Simulation summary

Formula & Symmetry & Method & Highest electromechanical coupling k² in the thickness-shear mode [%] & Maximum e31,f [C/m²] & max. energy harvesting FoM [GPa] \\
\hline
chalcopyrite CuAlSe2 & #122 & r2SCAN & 0.1 & 0.06 & 0 \\